Relaxed structures from a DFT study of interstitial Pt in ScAl7N8 (Cm)

They can include metastable forms and reference structures, such as a clean host or a free molecule. Learned potentials proposed many of the starting structures, and made any amorphous part.

A periodic cell (Al28N32PtSc4, charge -2), relaxed in r2SCAN with forces of up to 0.27 eV/Å left:
65
Lattice="-5.0116 6.3218 5.4805 5.0116 6.3218 -5.4805 -5.0257 6.3218 -5.484" pbc="T T T"
Sc 0.028 12.501 -10.832
Al -0.035 10.909 -8.235
N -0.536 12.603 -7.379
N -0.876 9.523 -7.273
Al -2.424 12.629 -7.319
Al -2.736 9.493 -7.22
Al 0 6.388 -5.469
N 1.909 6.379 -5.489
Sc 0.02 9.452 -5.476
N 2.103 9.459 -5.48
Al -0.035 12.465 -5.543
N -2.741 12.587 -5.487
N -2.901 6.261 -5.414
Al -5.008 9.532 -5.375
N -3.103 9.46 -5.343
Sc -4.935 12.921 -5.331
Al 2.558 7.901 -4.552
Al -2.058 14.045 -4.554
Al -2.474 7.866 -4.511
N -5.609 7.96 -4.532
Al -2.458 11.033 -4.511
N -5.578 11.09 -4.523
N -0.601 7.828 -4.448
N -0.595 11.065 -4.424
N -5.917 17.33 -4.402
Pt -3.898 15.315 -4.231
Al -4.966 7.864 -2.782
Al -4.981 11.138 -2.772
Al -5.536 14.333 -2.848
N -3.041 4.724 -2.714
N -3.09 7.858 -2.724
Al 0.004 7.905 -2.675
N 1.942 7.893 -2.722
Al 0.051 10.962 -2.67
N -3.092 11.114 -2.727
N -2.208 14.181 -2.665
Al 0.026 4.849 -2.604
N 1.868 4.791 -2.642
N -5.49 9.492 -2.107
Al -7.373 9.465 -1.92
Al -2.591 9.485 -1.899
Al -2.321 3.171 -1.799
Al -2.508 6.305 -1.783
N -0.621 6.389 -1.802
N -0.682 9.437 -1.809
N -0.505 12.448 -1.774
Al -7.556 12.611 -1.785
Al -2.387 12.591 -1.777
N -5.617 12.678 -1.813
N -0.43 3.281 -1.715
N -3.212 6.116 -0.072
N -7.25 9.475 -0.089
Sc -5.137 9.55 -0.069
N -2.997 9.537 -0.04
Al -0.913 9.357 0.14
Al -2.434 4.743 0.912
N -5.177 7.724 0.955
N -1.355 7.728 1.014
Al -3.149 7.751 1.003
Al -7.31 11.066 0.971
Al -2.729 11.128 1.006
N -5.438 11.25 1.078
N -3.048 4.7 2.746
Al -5.211 7.845 2.923
N -3.272 7.86 2.96

A periodic cell (Al56N64PtSc8, charge -2), relaxed in r2SCAN with forces of up to 0.14 eV/Å left:
129
Lattice="-10.0372 -6.3218 -0.0035 10.0372 -6.3218 0.0035 0.0141 -6.3218 10.9645" pbc="T T T"
Sc 4.963 -9.481 0.009
N -7.924 -6.324 0.031
Al -5.025 -6.323 0.045
N -3.076 -6.322 0.037
Sc -0.026 -6.33 0.008
N 2.048 -6.321 0.026
Al 5.034 -6.3 0.026
N 6.976 -6.321 0.02
N -2.998 -3.162 0.011
Al 0.068 -9.467 0.055
N 2.023 -9.482 0.051
Sc -9.982 -6.332 0.063
Al -0.048 -3.159 0.063
N 1.881 -3.15 0.085
Al -2.469 -11.051 0.928
Al -2.488 -7.926 0.933
Al 2.541 -4.741 0.946
Al 2.566 -11.082 0.979
N -0.59 -10.955 0.986
N -0.606 -7.998 0.993
Al -7.469 -7.894 0.964
Al 2.562 -7.879 0.954
Al 7.532 -7.91 0.952
N -5.595 -7.814 1.028
N 4.439 -7.794 1.009
N -5.595 -4.831 1.044
N 4.42 -4.814 0.988
Al -2.508 -4.737 0.951
N -0.628 -4.672 0.981
N -0.634 -1.661 0.996
N -3.1 -11.088 2.742
Al -0.01 -11.061 2.748
Al -9.969 -7.902 2.718
N -3.091 -7.897 2.739
Al 0.019 -7.928 2.726
N 1.92 -7.914 2.739
Al 0.087 -4.742 2.71
N 1.9 -11.066 2.769
Al 5.046 -11.065 2.82
N -8.067 -7.881 2.756
Al -4.999 -7.853 2.802
Al 5.037 -7.914 2.789
N 6.938 -7.927 2.76
N -3.077 -4.759 2.764
Al 5.031 -4.752 2.752
N 1.981 -4.74 2.752
N -0.482 -3.166 3.417
N -0.664 -9.484 3.514
N -0.592 -12.656 3.638
Al -2.551 -9.491 3.626
Al 2.489 -9.484 3.637
Al 7.67 -9.501 3.58
Al -2.407 -6.347 3.62
N -0.489 -6.335 3.613
Al 2.536 -6.333 3.622
N 4.412 -6.327 3.55
Al -2.498 -12.674 3.654
Al 2.521 -12.633 3.695
Al -7.469 -9.469 3.672
N -5.539 -9.476 3.666
N 4.394 -9.478 3.704
N -5.617 -6.296 3.658
N 1.793 -12.704 5.443
N 7.788 -9.517 5.384
N -2.782 -6.418 5.424
Al 0.137 -6.39 5.435
N 2.024 -6.339 5.44
N -2.982 -12.681 5.49
Al -0.071 -12.675 5.487
N -3.034 -9.514 5.498
Sc -0.117 -9.48 5.458
N -7.947 -9.438 5.476
Al -5.029 -9.444 5.525
N 1.94 -9.448 5.462
Sc 9.959 -9.435 5.454
Sc 4.938 -6.338 5.528
Sc 5.149 -12.406 5.624
Al 4.458 -9.533 5.659
Al -2.02 -4.973 6.306
Al -2.392 -14.237 6.427
Al 2.561 -14.188 6.397
Al -2.512 -11.108 6.434
Al 2.112 -11.128 6.438
Al -7.602 -11.027 6.435
N -5.562 -7.891 6.439
Al -2.46 -7.927 6.428
N -0.193 -4.909 6.409
N -0.604 -11.159 6.486
N 3.851 -11.132 6.475
N -5.651 -10.943 6.472
Al 2.389 -7.876 6.469
N 4.201 -7.896 6.544
N -0.564 -7.819 6.489
N -0.543 -14.073 6.557
Pt 6.322 -10.001 6.963
N 1.978 -14.176 8.237
Al 5.029 -14.186 8.225
Al -5.04 -11.037 8.229
N -3.113 -11.038 8.245
Al 4.594 -10.943 8.172
Al 4.994 -7.98 8.233
N -3.082 -7.897 8.245
N -3.098 -14.194 8.29
Al 0.081 -14.161 8.261
N -8.117 -11.074 8.282
Al -0.088 -11.085 8.289
N 1.784 -11.077 8.335
N 7.846 -11.115 8.267
Al 9.919 -11.102 8.29
Al 0.008 -7.923 8.262
N 1.861 -7.882 8.272
N -5.65 -9.444 9.023
Al -2.306 -15.787 9.149
Al 2.483 -15.802 9.12
Al -7.482 -12.634 9.145
N -0.686 -12.636 9.075
N -0.389 -15.699 9.215
Al 7.647 -12.683 9.171
N -5.556 -12.637 9.162
Al -2.56 -12.629 9.152
Al 2.538 -12.638 9.167
N 4.453 -12.594 9.163
Al -2.495 -9.474 9.151
N -0.591 -9.492 9.173
Al 2.338 -9.451 9.194
N 4.162 -9.409 9.156
N -0.504 -6.443 9.156
N -2.935 -15.814 10.941
Sc -5.008 -15.79 10.955

A periodic cell (Al28N32PtSc4, charge -2), relaxed in r2SCAN with forces of up to 0.14 eV/Å left:
65
Lattice="-5.0116 6.3218 5.4805 5.0116 6.3218 -5.4805 -5.0257 6.3218 -5.484" pbc="T T T"
Al 0.055 11.186 -8.319
Al -2.085 9.586 -7.461
N -0.191 9.55 -7.486
Al 2.055 9.508 -7.412
Al -2.428 12.632 -7.29
N -0.531 12.658 -7.262
Al -2.513 15.794 -7.292
Pt -3.882 8.599 -6.391
N -2.217 9.588 -5.481
Sc -4.961 12.454 -5.499
N -2.89 12.587 -5.476
Al -4.945 15.812 -5.504
N -3.013 15.782 -5.453
N 2.058 9.439 -5.422
Sc -0.112 9.472 -5.408
N -5.441 14.234 -4.715
Al -2.353 7.839 -4.573
N -5.605 17.291 -4.56
Al -2.282 11.118 -4.502
Al -2.532 14.174 -4.533
N -0.458 7.695 -4.436
N -5.911 7.836 -4.359
Al 2.301 7.776 -4.449
N -5.808 10.933 -4.449
N -0.385 11.24 -4.418
N 2.012 4.743 -2.751
N -3.143 4.869 -2.818
Al -5.022 7.898 -2.762
N -3.08 7.906 -2.782
Al -5.022 10.94 -2.775
N -3.13 10.96 -2.81
Al -5.175 14.14 -2.831
N -3.205 14.124 -2.778
N -7.261 14.212 -2.816
Al -0.01 4.647 -2.696
Al 0.015 7.833 -2.66
N 1.875 7.869 -2.605
Al 0.015 11.097 -2.65
N -1.097 3.298 -1.985
Al -2.499 6.319 -1.869
N -0.621 6.258 -1.918
N -5.65 9.426 -1.907
Al -2.446 9.46 -1.876
N -0.54 9.461 -1.854
N -0.885 12.502 -1.892
N -5.433 12.501 -1.8
Al -7.347 12.64 -1.792
Al -2.726 12.555 -1.838
Sc 0.042 0.114 -0.068
Al -0.868 3.057 -0.036
N -3.04 6.36 -0.018
Sc -4.989 9.401 0.031
N -2.913 9.448 -0.04
N -7.805 12.525 0.021
Al -5.015 12.53 0.044
N -3.133 12.556 0.019
Al -4.957 6.375 0.057
Al -2.299 7.898 0.838
Al -2.446 11.035 0.889
Al -2.644 4.783 1.007
Al -7.419 11.013 0.964
N -5.547 11.05 1.009
N -5.634 7.794 1.078
N -3.104 4.778 2.854
Al -5.478 7.9 2.958

A periodic cell (Al56N64PtSc8, charge -2), relaxed in r2SCAN with forces of up to 0.13 eV/Å left:
129
Lattice="-10.0372 -6.3218 -0.0035 10.0372 -6.3218 0.0035 0.0141 -6.3218 10.9645" pbc="T T T"
Al 0.002 -9.472 0.027
N 1.969 -9.481 0.023
N -3.052 -6.302 0.001
Al 5.041 -6.312 0.016
Sc -5.011 -3.188 0.043
N 2.027 -3.132 0.001
Al -4.982 -6.31 0.053
N -0.45 -4.657 0.83
Al 2.533 -11.077 0.949
Al -2.506 -11.032 0.924
Al -7.455 -7.868 0.922
Al -2.516 -7.893 0.943
Al 2.569 -7.882 0.94
Al 7.568 -7.889 0.897
Al -2.346 -4.727 0.861
N -0.585 -1.655 0.938
N -0.628 -10.959 0.967
N -0.647 -7.997 0.975
N -5.582 -7.812 0.971
N 4.451 -7.799 0.958
Al 2.524 -4.755 0.952
N 4.425 -4.833 0.984
N -5.617 -4.854 1.054
N -3.099 -11.056 2.744
N 1.843 -11.073 2.732
Al -0.045 -11.047 2.724
Al -9.934 -7.857 2.671
N -8.087 -7.904 2.685
Al -0.046 -7.895 2.726
N 1.816 -7.851 2.68
Al 5.023 -7.887 2.737
N 6.978 -7.842 2.7
N -2.353 -4.729 2.667
Al -0.137 -4.748 2.7
N 1.899 -4.746 2.729
Al -5.041 -7.904 2.76
N -3.114 -7.86 2.765
Al 5.015 -4.755 2.751
Al 4.718 -11.085 2.928
N -0.648 -9.481 3.537
Al 2.336 -9.426 3.538
N 4.115 -9.32 3.466
Al 7.883 -9.322 3.494
N -5.824 -6.45 3.549
N 4.375 -6.319 3.539
N -0.329 -3.073 3.482
Al 2.407 -12.682 3.648
Al -2.462 -12.626 3.645
N -0.548 -12.633 3.642
Al -7.557 -9.5 3.642
Al -2.548 -9.46 3.644
Al 2.461 -6.31 3.612
N -5.586 -9.506 3.652
N -0.473 -6.381 3.714
Al -2.393 -6.295 3.704
Pt 6.232 -10.438 4.607
Sc 5.055 -12.557 5.434
N 1.895 -12.671 5.479
N -2.95 -12.636 5.478
Al 0.006 -12.626 5.502
Al 4.304 -9.582 5.482
N -7.974 -9.482 5.485
Al -5.029 -9.482 5.5
N -3.049 -9.518 5.495
Sc 0.008 -9.497 5.466
N 2.117 -9.502 5.48
Sc 9.929 -9.451 5.52
N 7.788 -9.339 5.512
N -2.833 -6.474 5.546
Al 0.052 -6.365 5.517
Sc 4.995 -6.382 5.477
N 1.995 -6.328 5.489
Al 2.554 -14.246 6.411
Al -2.487 -11.078 6.418
Al 7.694 -11.117 6.409
Al -7.5 -11.038 6.41
Al -2.339 -14.137 6.46
Al 2.374 -11.163 6.5
N -0.594 -11.128 6.477
N -5.599 -11.003 6.463
N -5.599 -7.993 6.464
Al -2.436 -7.973 6.456
N 4.329 -8.004 6.5
N -0.528 -7.875 6.495
Al 2.475 -7.863 6.469
N -0.462 -4.912 6.506
N -0.47 -14.02 6.553
N 4.16 -11.107 6.619
N -3.085 -14.226 8.221
Al -9.963 -11.089 8.238
Al -4.987 -11.051 8.223
Al 5.039 -11.059 8.207
N -3.073 -11.05 8.237
N 6.961 -11.046 8.203
Al -4.987 -7.924 8.212
Al 5.048 -7.939 8.21
Al 0.085 -14.182 8.263
N 1.985 -14.207 8.263
N -8.061 -11.075 8.255
Al -0.03 -11.079 8.265
N 1.848 -11.087 8.309
N -3.073 -7.935 8.251
Al 0.025 -7.886 8.252
N 1.924 -7.879 8.275
N -0.653 -12.648 9.049
N 4.395 -9.491 9.015
N -0.634 -6.319 9.03
Al -2.439 -15.802 9.104
N -0.509 -15.801 9.139
Al 2.542 -15.802 9.137
Al -2.524 -12.651 9.127
Al -7.431 -12.637 9.144
Al 2.62 -12.639 9.14
Al 7.516 -12.635 9.098
N -5.614 -9.494 9.055
Al -2.443 -9.479 9.144
N -0.538 -9.463 9.14
Al 2.516 -9.491 9.116
N -5.522 -12.65 9.151
N 4.526 -12.648 9.152
Sc 0.006 -18.94 10.945
N -2.964 -15.79 10.935
Sc 0.068 -12.687 10.935
N 2.126 -12.653 10.947
Al 0.103 -9.457 10.948
Sc 5.001 -9.489 10.949
N -7.957 -12.629 10.951
N 7.006 -12.622 10.953
N -2.932 -9.481 10.955

A periodic cell (Al56N64PtSc8, charge -3, atomic moments summing to 0.5 μB), relaxed in r2SCAN:
129
Lattice="-10.0372 -6.3218 -0.0035 10.0372 -6.3218 0.0035 0.0141 -6.3218 10.9645" pbc="T T T"
N -3.009 -9.486 0.023
Al 0.013 -9.484 0.036
Al 5.113 -6.415 0.014
N -7.975 -6.331 0.049
Sc 0.018 -6.3 0.005
Al -4.943 -6.234 0.011
Sc -4.989 -3.162 0.024
N 1.956 -9.482 0.069
N 2.074 -6.308 0.062
Al 0.083 -3.163 0.057
N 2.037 -3.161 0.064
Sc -5.13 -9.482 0.244
Al -2.475 -11.082 0.885
N -0.581 -10.995 0.949
N -0.583 -7.975 0.95
Al -2.478 -7.896 0.896
N -5.549 -7.607 0.941
N 4.507 -5.042 0.937
Al -2.445 -4.714 0.949
Al 2.569 -11.08 0.967
Al -7.394 -7.883 1.032
Al 2.573 -7.884 0.97
N 4.451 -7.863 1.019
Al 7.595 -7.936 0.955
N -5.592 -4.78 1.009
Al 2.66 -4.754 1.047
N -0.573 -4.637 1.006
N -0.57 -1.69 1.01
N -5.89 -9.496 2.497
Al -4.962 -11.075 2.739
N -3.008 -11.124 2.675
Al 0.082 -11.075 2.701
N -3.003 -7.875 2.686
Al 0.075 -7.895 2.704
N -3.082 -4.745 2.749
N 1.969 -11.057 2.762
Al 5.037 -11.071 2.786
Al -10.019 -7.913 2.766
N -8.152 -7.872 2.805
Al -4.99 -7.888 2.762
N 1.969 -7.906 2.765
Al 5.036 -7.885 2.789
N 6.956 -7.896 2.762
N 1.881 -4.764 2.811
Al 0.016 -4.732 2.766
N -0.456 -9.487 3.416
Al -7.388 -9.474 3.526
Al -2.315 -9.531 3.482
Al -2.44 -12.637 3.647
N -5.659 -6.281 3.565
Al -2.444 -6.332 3.643
N 4.379 -6.333 3.577
N -0.646 -3.161 3.557
N -0.535 -12.634 3.66
Al 2.516 -12.632 3.673
Al 2.567 -9.483 3.69
N 4.496 -9.476 3.693
Al 7.509 -9.485 3.657
N -0.533 -6.333 3.65
Al 2.502 -6.325 3.675
Pt -4.256 -9.162 4.869
N -2.255 -9.568 5.416
N -2.902 -12.644 5.486
Al 0.002 -12.631 5.503
N 1.907 -12.592 5.497
Sc -5.002 -12.4 5.483
Sc -0.115 -9.491 5.468
N 2.072 -9.485 5.51
Al 5.039 -9.485 5.545
N 7.015 -9.469 5.513
Sc -4.998 -6.599 5.482
N 1.9 -6.374 5.504
N -2.869 -6.273 5.472
Al -0.03 -6.339 5.505
Sc 0.007 -3.158 5.472
N -7.936 -9.483 5.57
Al -6.076 -9.451 5.996
Al -2.478 -14.207 6.424
Al -2.344 -11.104 6.422
Al 7.564 -11.064 6.426
Al 2.596 -11.042 6.434
Al -2.436 -7.917 6.357
Al 2.584 -7.927 6.431
N -0.557 -14.147 6.493
N 4.482 -11.02 6.473
N 4.48 -7.929 6.462
N -0.529 -7.773 6.524
N -0.551 -4.808 6.491
Al 2.249 -14.053 6.603
Al -7.76 -11.221 6.576
N -0.475 -11.216 6.552
N -5.953 -11.11 6.751
N -6.012 -7.809 6.829
Al -4.99 -14.232 8.249
N -3.066 -14.22 8.243
N 6.971 -11.064 8.245
N -3.103 -11.031 8.198
N -3.102 -7.943 8.199
Al 0.081 -7.885 8.242
Al -0.086 -14.209 8.31
Al 5.022 -14.235 8.316
Al 0.103 -11.088 8.27
N 2.005 -11.085 8.287
Al 5.049 -11.053 8.254
Al 9.968 -11.078 8.301
Al -5.021 -11.047 8.297
N 1.993 -7.886 8.277
N 1.778 -14.193 8.414
N -8.232 -11.092 8.386
N -0.646 -6.355 9.041
Al 7.524 -12.684 9.098
Al -2.52 -12.608 9.115
N -0.657 -12.609 9.058
N -5.684 -9.488 9.092
Al -2.413 -9.481 9.117
N 4.453 -9.477 9.104
Al -2.526 -15.809 9.176
N -0.615 -15.809 9.182
Al 2.459 -15.803 9.191
N 4.527 -12.652 9.202
Al -7.437 -12.647 9.208
N -5.523 -12.629 9.181
Al 2.615 -12.645 9.218
N -0.484 -9.484 9.163
Al 2.58 -9.483 9.177
N 7.061 -12.706 10.95
N -2.907 -9.485 10.947
N -2.994 -12.592 10.956
Sc 0.019 -6.35 10.961

A periodic cell (Al28N32PtSc4, charge -3, atomic moments summing to 0.5 μB), relaxed in r2SCAN with forces of up to 0.25 eV/Å left:
65
Lattice="-5.0116 6.3218 5.4805 5.0116 6.3218 -5.4805 -5.0257 6.3218 -5.484" pbc="T T T"
Al -0.035 11.055 -8.193
N -0.624 9.502 -7.345
N -0.483 12.643 -7.265
Al -2.524 9.549 -7.239
Al -2.406 12.914 -7.117
N -1.931 14.58 -6.184
N 1.861 6.359 -5.508
N 2.121 9.501 -5.498
Pt -3.427 15.897 -5.502
N -2.823 6.442 -5.445
Al -0.034 6.379 -5.445
Al -5.01 9.496 -5.416
N -3.067 9.486 -5.399
Sc 0.061 9.486 -5.435
Sc -5 12.854 -5.441
Sc -4.896 18.685 -5.393
N -2.992 12.463 -5.333
N -5.568 7.905 -4.568
Al 2.585 7.864 -4.642
N -5.604 11.064 -4.567
N -0.611 7.864 -4.468
Al -2.465 7.956 -4.503
Al -2.448 10.998 -4.471
Al -2.29 13.979 -4.474
N -0.569 11.12 -4.442
N -5.909 14.302 -4.335
N -6.017 17.421 -4.293
N 1.881 7.896 -2.946
Al -4.977 7.883 -2.784
Al -4.939 11.167 -2.824
N -3.105 7.893 -2.724
Al 0 7.947 -2.699
Al 0.025 11.039 -2.657
N -3.075 11.111 -2.71
N -3.069 14.222 -2.699
Al -5.018 14.283 -2.721
N -3.087 4.799 -2.64
Al 0.022 4.808 -2.6
N 1.868 4.834 -2.529
N -5.422 9.57 -2.178
Al -7.32 9.404 -2.118
N -0.666 6.388 -1.879
N -0.767 9.498 -1.883
Al -2.445 3.186 -1.848
N -0.552 3.178 -1.773
Al -2.535 6.373 -1.769
Al -2.652 9.502 -1.833
Al -7.435 12.645 -1.786
Al -2.504 12.634 -1.785
N -0.618 12.594 -1.801
N -5.543 12.668 -1.823
Sc -5.341 9.412 -0.055
N -3.08 6.326 0.039
N -3.014 9.503 0.043
Al -4.982 6.295 0.07
Al -0.728 9.563 0.137
Al -2.438 4.774 0.906
Al -2.736 7.902 1.063
N -5.47 11.22 1.083
Al -2.802 11.154 1.077
Al -7.37 11.272 1.071
N -5.384 7.706 1.206
N -3.046 4.772 2.714
Al -4.957 7.867 2.949
N -3.097 7.921 2.928

A periodic cell (Al56N64PtSc8, charge -3, atomic moments summing to 0.5 μB), relaxed in r2SCAN:
129
Lattice="-10.0372 -6.3218 -0.0035 10.0372 -6.3218 0.0035 0.0141 -6.3218 10.9645" pbc="T T T"
Al 0 -9.503 0.032
N 1.97 -9.499 0.018
Al -5.021 -6.328 0.006
Al 5.024 -6.306 0.019
Sc -0.002 -6.204 0.037
Sc 0.09 -0.22 0.037
N 2.003 -6.537 0.088
Al -0.659 -3.099 0.131
Al -2.497 -11.049 0.917
Al 2.57 -11.013 0.946
Al -2.52 -7.951 0.911
N -0.585 -11.038 0.952
N -0.624 -7.991 0.969
Al 2.541 -7.985 0.972
N 4.452 -7.851 1.007
N -5.549 -7.768 1.02
Al 7.344 -7.816 1.032
Al -7.421 -7.688 1.003
Al 2.688 -4.997 0.955
N -5.561 -4.799 0.997
Al -2.639 -4.801 1.008
N -0.84 -4.697 1.129
N 4.577 -4.944 1.162
N -0.923 -1.553 1.185
Al 0.006 -11.06 2.718
Al -4.967 -7.886 2.745
Al 0.01 -7.918 2.72
Al -4.928 -11.088 2.834
N -3.028 -11.082 2.798
Al 5.003 -11.075 2.783
N 1.936 -11.039 2.751
N -8.116 -7.868 2.801
N -3.066 -7.885 2.77
N 1.93 -7.932 2.777
Al 4.979 -7.881 2.796
N -3.156 -4.755 2.832
Al 0.017 -4.709 2.75
N 1.926 -4.75 2.767
Al 0.006 -1.602 2.761
N 6.85 -7.878 2.86
N -0.612 -9.484 3.547
N -5.665 -6.327 3.548
Al -7.466 -9.477 3.621
Al -2.489 -9.478 3.647
N 4.353 -6.324 3.599
N -0.638 -3.16 3.589
Al -2.417 -12.649 3.675
N -0.516 -12.638 3.693
Al 2.494 -12.633 3.652
N -5.538 -9.472 3.678
Al 2.557 -9.482 3.656
N 4.458 -9.488 3.68
Al 7.51 -9.476 3.666
Al -2.427 -6.322 3.661
N -0.519 -6.326 3.678
Al 2.48 -6.32 3.656
N 2.077 -9.464 5.448
Sc 0.013 -15.796 5.507
Sc -4.998 -12.603 5.476
N -2.936 -12.637 5.488
Al 0.037 -12.623 5.523
N 1.977 -12.648 5.461
N -7.963 -9.466 5.469
Al -5.006 -9.462 5.513
N -3.045 -9.468 5.499
Sc 0.005 -9.482 5.492
Al 5.066 -9.472 5.512
N 7.023 -9.473 5.526
Sc -4.995 -6.339 5.461
N -2.925 -6.321 5.484
Al 0.029 -6.321 5.523
N 1.964 -6.298 5.491
Al 2.567 -11.07 6.315
Al -2.418 -14.188 6.429
Al -2.475 -11.066 6.423
Al 7.606 -11.078 6.433
Al -7.506 -11.032 6.426
N 4.457 -10.988 6.416
Al -2.452 -7.883 6.435
Al 2.566 -7.884 6.368
N 4.45 -7.949 6.399
Al 2.53 -14.207 6.455
N -0.546 -14.114 6.487
N -0.622 -11.145 6.457
N -5.626 -10.945 6.463
N -5.623 -7.984 6.457
N -0.576 -7.805 6.48
N -0.558 -4.834 6.49
N 1.875 -11.069 7.983
Al -4.884 -14.148 8.142
N -3.001 -14.181 8.214
Al 5.009 -14.219 8.217
N -8.097 -11.062 8.234
N -3.138 -11.056 8.214
Al 5.13 -11.061 8.19
N 7.028 -11.074 8.223
Al -5.03 -11.033 8.217
Al 0.028 -11.036 8.233
N -3.125 -7.892 8.21
N 1.98 -7.879 8.15
Al 0.06 -14.165 8.272
N 1.954 -14.158 8.259
Al -10.01 -11.09 8.271
Al 0.063 -7.924 8.263
Al 2.764 -9.572 8.793
N 4.649 -9.4 8.777
N -0.621 -12.6 9.049
N -5.653 -9.47 9.017
N -0.701 -9.473 9.043
N -0.531 -15.792 9.147
Al 2.487 -15.759 9.127
Al -7.444 -12.659 9.131
N 4.552 -12.652 9.113
Al 7.545 -12.657 9.144
N -5.532 -12.628 9.109
Al -2.489 -12.611 9.129
Al -2.538 -9.472 9.051
N -0.598 -6.354 9.072
Al -2.48 -15.793 9.155
Al 2.626 -12.358 9.281
N 3.115 -10.738 10.204
Sc 4.728 -9.572 10.884
Sc -4.999 -9.477 10.935
Pt 1.637 -9.406 10.862
N -3.02 -15.824 10.952
N -3.083 -12.657 10.957
N 6.944 -12.629 10.957
N -7.864 -12.489 10.95
N -2.903 -9.474 10.961

A periodic cell (Al56N64PtSc8, charge -3, atomic moments summing to 0.5 μB), relaxed in r2SCAN with forces of up to 0.11 eV/Å left:
129
Lattice="-10.0372 -6.3218 -0.0035 10.0372 -6.3218 0.0035 0.0141 -6.3218 10.9645" pbc="T T T"
Sc 0 -12.613 0.002
Sc -4.992 -9.483 0.026
Al -4.95 -6.406 0.018
Sc 0.014 -6.345 0.011
Al 5.106 -6.229 0.016
N -3.007 -3.155 0.028
Al 0.012 -3.158 0.044
Al 0.08 -9.48 0.059
N 2.033 -9.483 0.068
N -7.981 -6.313 0.053
N 2.069 -6.335 0.065
N 1.955 -3.161 0.069
Sc 4.912 -9.484 0.249
Al 7.556 -7.881 0.896
N 4.501 -7.605 0.936
N -5.558 -5.031 0.945
Al -2.481 -4.747 0.9
Al 2.636 -11.082 1.041
Al -2.449 -11.029 0.953
N -0.579 -10.951 1.013
N -0.58 -8.009 1.008
Al -7.474 -7.886 0.968
N -5.598 -7.865 1.01
Al -2.451 -7.928 0.95
Al 2.567 -4.759 0.975
N 4.446 -4.781 1.021
N -0.586 -4.668 0.954
N -0.588 -1.646 0.957
Al 2.654 -7.891 1.05
N 4.139 -9.467 2.521
Al -9.961 -7.892 2.706
N -3.085 -7.9 2.75
Al 5.064 -7.888 2.74
N 7.019 -7.841 2.687
N -3.004 -4.773 2.686
Al 0.068 -4.748 2.71
Al -5.005 -11.081 2.789
N -3.085 -11.07 2.76
Al 0.009 -11.052 2.771
N 1.874 -11.093 2.813
N -8.076 -7.909 2.764
Al -5.004 -7.899 2.783
Al 0.007 -7.909 2.768
N 1.871 -7.879 2.813
Al -5.002 -4.76 2.77
N 1.963 -4.738 2.772
N -0.466 -3.156 3.424
Al 2.635 -9.489 3.53
Al 7.713 -9.429 3.494
N -0.651 -9.481 3.563
N -5.67 -6.375 3.562
N 4.372 -6.309 3.575
Al -2.448 -12.65 3.655
N -0.541 -12.652 3.666
Al 2.51 -12.655 3.677
Al -7.477 -9.483 3.692
N -5.548 -9.492 3.693
Al -2.533 -9.48 3.656
Al -2.451 -6.311 3.65
N -0.538 -6.31 3.655
Al 2.496 -6.321 3.68
Pt 5.79 -9.858 4.873
N 7.774 -9.387 5.437
Al 0.002 -12.653 5.509
N 1.906 -12.692 5.505
N -2.917 -12.641 5.494
Sc 5.028 -12.379 5.485
N -7.975 -9.479 5.509
Al -5.005 -9.479 5.546
N -3.032 -9.497 5.511
Sc 0.014 -9.485 5.476
Sc 9.911 -9.473 5.481
Sc 5.019 -6.546 5.491
N -2.873 -6.38 5.479
Al -0.035 -6.307 5.51
N 1.897 -6.269 5.51
N 2.108 -9.477 5.575
Al 3.976 -9.503 5.988
Al -2.345 -14.175 6.43
Al 2.585 -14.247 6.443
Al -2.487 -11.077 6.431
Al 7.595 -11.051 6.367
Al -7.466 -11.034 6.436
Al -2.477 -7.908 6.43
N -0.567 -11.136 6.494
N -5.569 -11.031 6.466
N -5.566 -7.947 6.474
N -0.554 -7.841 6.496
N -0.536 -4.875 6.529
N -0.476 -14.064 6.559
Al 2.261 -11.226 6.604
Al 2.283 -7.745 6.582
N 4.035 -11.146 6.831
N 4.092 -7.853 6.758
N -3.105 -14.253 8.204
Al -9.963 -11.081 8.243
N -3.077 -11.064 8.249
N 6.934 -11.023 8.21
N -3.074 -7.903 8.247
Al -5.023 -14.234 8.307
Al 0.099 -14.197 8.276
N 2 -14.204 8.295
N -8.053 -11.076 8.28
Al -0.087 -11.078 8.31
Al 5.02 -11.053 8.321
Al -5 -11.048 8.257
Al -4.998 -7.915 8.255
Al -0.069 -7.889 8.302
N 1.778 -11.093 8.414
N 1.806 -7.872 8.392
N -0.651 -6.29 9.046
Al -2.416 -15.805 9.118
Al -2.525 -12.676 9.119
N -0.662 -12.675 9.064
Al 7.519 -12.605 9.101
N -5.587 -9.485 9.115
N 4.354 -9.476 9.098
N -0.489 -15.803 9.167
Al 2.577 -15.804 9.183
N -5.53 -12.652 9.188
Al -7.444 -12.637 9.212
Al 2.608 -12.642 9.221
N 4.52 -12.637 9.204
Al -2.527 -9.478 9.18
N -0.615 -9.478 9.191
Al 2.459 -9.485 9.191
N -2.909 -15.801 10.948
N -3.001 -12.694 10.958
N 7.055 -12.582 10.953
